Calculated properties

With HSE06, we obtain for In<sub>2</sub>Te<sub>2</sub>S (space group I4<sub>1</sub>md, #109) a theoretical band gap of 1.9 eV.